formula  theory  remark  result
lone hydrogen adatom on otherwise adsorbate-free β-Si₃N₄(0001)  r2SCAN+rVV10  the surface is metastable, as it has a lower form  d_min(adatom–N) at the saddle point of the lowest-energy hopping path 1.52 angstrom; saddle-point height over the outermost atom of the clean surface, lowest-energy hopping path 0.58 angstrom; QTAIM (Bader) charge at the saddle point of the lowest-barrier hop -0.18 e; abs(μ_spin) on the adatom (Hirshfeld, easiest-hop saddle) 0.10 Bohr magnetons
one adsorbed Rh atom on the bare (10-10) surface of AlN  r2SCAN+rVV10  -  adatom–N bond length (shortest) at the most stable site 2.22 angstrom; adatom z coordinate at its ground-state site, with the clean surface's topmost atom at z = 0 1.53 angstrom; Bader charge in the most favourable adsorption site -0.31 e; magnitude of the adatom's Hirshfeld magnetic moment (spin only) at the lowest-energy site 0.97 Bohr magnetons